With revTPSS, we obtain for orthorhombic Sr2ZrTiO6 (Pmm2) a computed bandgap of 2.6 eV.
Calculations on rhombohedral MoSeTe (R3m) ((0001) biaxial strain, ε = +2%) with PET-OMat-S+D3(BJ) (machine-learned potential) yield a strain energy per atom of 9.604 meV atom⁻¹ and a ⟨σ∥⟩ (tension positive) of 3.567 GPa.
With r²SCAN, we obtain for rock-salt HgS (Fm-3m) (started as rocksalt) a density of states within about 0.4 eV of the Fermi energy of 0.321 states/eV per atom.
Calculations on tetragonal Sr2LaNbO6 (P4/mmm) with MACE-MPA-0 (machine-learned potential) (remark: without LO-TO splitting) yield a highest-frequency Γ mode without LO–TO splitting of 741 cm⁻¹.
With GGA-PBEsol, we obtain for CsKNiF6 (F-43m) (on the lattice of CsRbNiF6) an average nearest-neighbour interatomic distance of 2.078 Å and an average distance from the K site to its 12 nearest neighbors of 3.086 Å.
With r²SCAN, we obtain for monoclinic GaAl3P4 (Cm) a computed minimum direct band gap of 2.233 eV.
With GGA-PBEsol, we obtain for monoclinic Ge2Sb2Se2Te3 (Cm) ((001) biaxial strain, ε = -1.2%) a computed bandgap of 0.0 eV.
Calculations on LiTi8O13 (R-3) with GFN1-xTB (tight binding) yield a mean atomic volume of 9 A^3/atom.